DFT results

Calculations on the Σ31 (7-32)[11-2] symmetric tilt grain boundary in bcc Nb with r2SCAN meta-GGA yield a distance from the centre of the largest interstitial void to the nearest atomic nucleus of 2.16 angstrom.

With r2SCAN meta-GGA, we obtain for the 35° (7 -9 2 13)/(-5 -1 6 17) asymmetric GB in hcp Ru a largest interstitial site radius, center to nearest nucleus of 2.13 angstrom.

With r2SCAN meta-GGA, we obtain for the Σ67 (776)[1-10] symmetric tilt grain boundary in bcc Ta (remark: may depend on the cell's size) a distance from the centre of the largest interstitial void to the nearest atomic nucleus of 2.21 angstrom.

Calculations on the (21-33) twin boundary in hcp Re with r2SCAN meta-GGA yield a distance from the centre of the largest interstitial void to the nearest atomic nucleus of 2.08 angstrom.

Calculations on the Σ11 (441)/(-2-25)[1-10] asymmetric tilt grain boundary in fcc Ag with r2SCAN meta-GGA (remark: a lower structure may exist; may depend on the cell's size) yield a distance from the centre of the largest interstitial void to the nearest atomic nucleus of 2.31 angstrom.

With r2SCAN meta-GGA, we obtain for the Σ51 (117)[1-10] symmetric tilt grain boundary in fluorite CoSi2 (remark: may include another fault beside the boundary; a lower structure may exist; may depend on the cell's size) a distance from the centre of the largest interstitial void to the nearest atomic nucleus of 2.41 angstrom.

With r2SCAN meta-GGA, we obtain for the (10-12) twin grain boundary in WC-structured WC a distance from the centre of the largest interstitial void to the nearest atomic nucleus of 2.05 angstrom.

With r2SCAN meta-GGA, we obtain for the Σ21 (541)[-111] symmetric tilt grain boundary in fcc Au (remark: may depend on the cell's size) a distance from the centre of the largest interstitial void to the nearest atomic nucleus of 2.19 angstrom.

With r2SCAN meta-GGA, we obtain for the Σ3 (77-8)/(-1-14)[1-10] asymmetric tilt grain boundary in bcc Mo a distance from the centre of the largest interstitial void to the nearest atomic nucleus of 2.08 angstrom.

Calculations on the Σ37 (610)[001] symmetric tilt grain boundary in CsCl-type IrAl with r2SCAN meta-GGA yield a distance from the centre of the largest interstitial void to the nearest atomic nucleus of 2.30 angstrom.

With r2SCAN meta-GGA, we obtain for the 94° (-1 -2 1)/(-3 -2 5) asymmetric grain boundary in FeB-type TiSi a largest interstitial site radius, center to nearest nucleus of 2.33 angstrom.

Calculations on the (42-61) twin in WC-type MoP with r2SCAN meta-GGA yield a distance from the centre of the largest interstitial void to the nearest atomic nucleus of 2.30 angstrom.

With r2SCAN meta-GGA, we obtain for the Σ51 (551)[1-10] symmetric tilt grain boundary in rock-salt TiC a distance from the centre of the largest interstitial void to the nearest atomic nucleus of 2.07 angstrom.

Calculations on the C11b WSi<sub>2</sub> (312) twin boundary with r2SCAN meta-GGA yield a distance from the centre of the largest interstitial void to the nearest atomic nucleus of 2.21 angstrom.

Calculations on the extrinsic stacking fault on (1 1 1) with displacement vector 1/6[1 1 -2] on each of two planes in fcc Ir with r2SCAN meta-GGA yield a largest interstitial site radius, center to nearest nucleus of 1.93 angstrom.

Calculations on the Σ43 (335)[1-10] symmetric tilt grain boundary in fcc Al with r2SCAN meta-GGA yield a distance from the centre of the largest interstitial void to the nearest atomic nucleus of 2.19 angstrom.